Computed values

According to DFT-HSE06, a Na dopant on a Zn site paired with a Na dopant on a Zn site (Na_Zn–Na_Zn) in wurtzite ZnO (charge -1, spin 1/2, about Cs symmetry, nucleus: Zn with 4 O at 1.94 to 1.98 Å, 1.98 Å from the atom with the most spin, mean of 2 alike) (remark: the isotropic part lacks core polarization) has a ⁶⁷Zn principal hyperfine coupling constant (smallest in magnitude) of -15.1 MHz, an intermediate-magnitude principal value of the ⁶⁷Zn hyperfine tensor of -15.3 MHz and a principal component of A(⁶⁷Zn) with the largest absolute value of -20.6 MHz.